{"formula": "Au2NbPd", "sg": "P4/mmm, no. 123", "xc": "r2SCAN", "Drude plasma frequency [eV]": 5.58, "Fermi-surface rms average of vF [×10⁵ m/s]": 6.54, "electrical resistivity times electron MFP [×10⁻¹⁶ Ω m²]": 11.1, "ħω_p,min [eV]": 5.07, "plasma frequency along the direction where it is highest [eV]": 5.82, "ρλ along the most favorable axis [×10⁻¹⁶ Ω m²]": 10.3}
{"formula": "HfRhSn", "sg": "P-62m, no. 189", "xc": "r2SCAN", "n(Sn 5p) per atom summed over filled states": 2.9, "DOS-weighted average of E − EF over occupied Sn 5p states [eV]": -3.85}
{"formula": "Tb2Co(SO4)2(TeO3)2", "sg": "P-1", "xc": "r²SCAN+U", "C11 [GPa]": 108, "C12 [GPa]": 24.6, "C13 [GPa]": 40.5, "C22 [GPa]": 107, "C23 [GPa]": 37.6, "C33 [GPa]": 80.7}
{"formula": "ordered Ca3SbAs0.5P0.5", "sg": "P21/c, no. 14", "xc": "r²SCAN+rVV10", "electric field gradient Vzz at Sb [×10²¹ V/m²]": -4.86, "Sb quadrupolar asymmetry parameter ηQ": 0.41, "magnitude of the Sb quadrupole coupling constant [MHz]": 63.8, "highest ν_NQR(Sb) [MHz]": 18.6, "electric field gradient Vzz at As [×10²¹ V/m²]": 4.05, "As quadrupolar asymmetry parameter ηQ": 0.98}
{"formula": "PtRh2Sc4", "sg": "R-3m, no. 166", "xc": "r2SCAN", "Im ε_inter at ħω = 3 eV": 8.5, "Im ε_inter at ħω = 5 eV": 12}
{"formula": "AuGaY", "sg": "P63/mmc, no. 194", "xc": "r2SCAN", "density of electronic states at εF [per eV per atom]": 0.40}
{"formula": "GaGe3Hf2", "sg": "Amm2, no. 38", "xc": "r2SCAN", "CIE 1976 lightness": 79, "a*": -1, "CIELAB yellow-blue coordinate b*": 1, "chroma in the CIE L*a*b* colour space": 1}
{"formula": "NiScZn2", "sg": "F-43m, no. 216", "xc": "r2SCAN", "atomic volume [A^3/atom]": 14.5}